PET-OMAD-S (machine-learned potential) run on InN5Sc4 (R-3m) finished: G_VRH = 129.4 GPa, Hill-averaged Young's modulus = 318.5 GPa, second-order elastic constant C11 = 395.7 GPa, second-order elastic constant C12 = 106.0 GPa, second-order elastic constant C13 = 97.73 GPa, second-order elastic constant C33 = 378.8 GPa
MACE-MPA-0 (machine-learned potential) run on Co6Ga2GeMn3 (P-3m1) finished: G_VRH = 91.17 GPa, Hill-averaged Young's modulus = 233.5 GPa, second-order elastic constant C11 = 338.8 GPa, second-order elastic constant C12 = 115.3 GPa, second-order elastic constant C13 = 79.60 GPa, second-order elastic constant C33 = 369.6 GPa
MACE-MPA-0 (machine-learned potential) run on MoSi6W2 (C2/m) finished: G_VRH = 193.4 GPa, Hill-averaged Young's modulus = 474.2 GPa
LDA run on Cu2InO4Sc (C2/m) finished: G_VRH = 39.87 GPa, Hill-averaged Young's modulus = 109.9 GPa, Poisson's ratio (Voigt–Reuss–Hill average) = 0.378, speed of sound (longitudinal, polycrystalline) = 5.997 km s⁻¹, S-wave velocity of the polycrystalline material = 2.655 km s⁻¹